Within HSE06 hybrid DFT, Sc at the Sr position in cubic perovskite SrFeO₃ (1 in 7) is found to have a total spin moment per cell of 29 μ_B and a maximum site-projected spin moment of 3.660 μ_B.

Fe substituting for Co in CoPS (Pca21) (1 in 8) was studied in r²SCAN+rVV10, where its total spin moment per cell equals 1 μ_B and its maximum site-projected spin moment equals 1.191 μ_B.

Se at the N position in CuBC₄N₄ (P-43m) (25% Se) was studied in DFT-LDA, where its total spin moment per cell equals 1 μ_B and its maximum site-projected spin moment equals 0.195 μ_B.

Within optB88-vdW, As at the Mo position in scheelite-type SrMoO₄ (I4₁/a) (1 in 4) is found to have a total spin moment per cell of 1 μ_B and a maximum site-projected spin moment of 0.195 μ_B.

H substituting for O (site 3 of 7) in Al2Ti2GeO9 (C2/m) (1 in 18) was studied in DFT-LDA (remark: doubtful), where its total spin moment per cell equals 0.500 μ_B and its maximum site-projected spin moment equals 0.192 μ_B.

A neutral Cd vacancy (next to 1 Se and 3 Te) in Cd5SSeTe3 (Cm) (30-atom cell) was studied in r2SCAN meta-GGA (remark: doubtful), where its total spin moment per cell equals 0.195 μ_B and its maximum site-projected spin moment equals 0.040 μ_B.

Within DFT-LDA, Cd at the Na position (5-fold site) in Na₂MnP₂O₇ (P-1) (1 in 8) (remark: doubtful: the moment doesn't fit the electron count, so bands are partly filled on this k-mesh) is found to have a total spin moment per cell of 20.05 μ_B and a maximum site-projected spin moment of 4.828 μ_B.

A neutral S-on-Cd antisite (next to 1 S and 3 Se) in Cd₅ZnS₂Se₄ (P31m) (36-atom cell) was studied in PBEsol+SOC, where its total spin moment per cell equals 1.995 μ_B, its maximum site-projected spin moment equals 0.539 μ_B and its largest magnitude of the atomic orbital moment μ_L equals 0.004 μ_B.

Sn at the Ta position in M-GdTaO₄ (1 in 4) was studied in TASK, where its total spin moment per cell equals 27 μ_B and its maximum site-projected spin moment equals 6.746 μ_B.

Bi at the Te position in Mg₂CdHgTe₄ (I-4) (1 in 16) was studied in LMBJ (remark: doubtful), where its total spin moment per cell equals 1 μ_B and its maximum site-projected spin moment equals 0.315 μ_B.

P at the S position in Ag₂MnGeS₄ (I-4) (1 in 16) was studied in DFT (PBEsol), where its total spin moment per cell equals 1 μ_B and its maximum site-projected spin moment equals 3.973 μ_B.

Within DFT (PBEsol), Be at the Si position in Zn₂SiO₄ (I-42d) (1 in 6) is found to have a total spin moment per cell of 2 μ_B and a maximum site-projected spin moment of 0.309 μ_B.